## 2H-MoS2 (space group P6_3/mmc, no. 194), oxygen-phosphorus pair (OS–PS), 2H, expt. lattice, q = -1, defect point group C_3v
DFT-r2SCAN results
mean separation of the defect's oxygen atom from 3 neighbouring molybdenum atoms: 2.062 Å
mean separation of the defect's phosphorus atom from 3 neighbouring molybdenum atoms: 2.436 Å
total spin moment m_spin: 0 Bohr magnetons